DFT results

* OH-terminated α-cristobalite SiO<sub>2</sub>(101) with 4.9 single Si-OH groups per nm², band of the rock of CH3 bonded to C (mixed with the C-C stretch of CH3 bonded to C; the 3rd highest in wavenumber of 3 such; one mode per cell) at the reacting site after the step O-H* + SiMe3(NEt2) → O-SiMe2(NEt2)* + CH4, 1.6 nm² per periodic cell: rev-vdW-DF2 (remark: not checked against measurements; the product may have lower forms) integrated IR absorption intensity per cell, polarised along the surface normal 30 km/mol
* clean Si(001)-(2×1) surface, band of the bend of SiH bonded to C and two Si (mixed with the C-Si stretch of SiH bonded to C and two Cl; skeletal bend at C bonded to four Si; the higher in wavenumber of 2 such; one mode per cell) at the reacting site after the step SiH2Cl2(g) → SiHCl2* + H* (at the two atoms of one dimer (bare Si and bare C)), 2.4 nm² per periodic cell: DFT-PBEsol (remark: not checked against measurements; the product may have lower forms; rough, from few k-points) IR intensity per cell summed over both in-plane directions 0.1 km/mol